formula & system & method & height of its centre of mass above the sheet's mid-plane [Å] & lateral distance of its centre of mass from the defect's centre [Å] & angle between the line from the molecule's Cl to its H and the normal that points away from the sheet [degrees] & Bader charge of the molecule [e] & shortest distance from the molecule's H to the sheet's N [Å] & Cl-H bond length in the molecule [Å] \\
\hline
one HCl molecule on free-standing monolayer h-BN with a ten-atom hole (two fused rings) whose 8 rim atoms each carry one H & the relaxed defect's two sides differ, and one is called the upper, in its physisorption well on the upper side on the way in & r²SCAN+rVV10 & 2.55 & 1.91 & 142 & -0.05 & 2.01 & 1.302 \\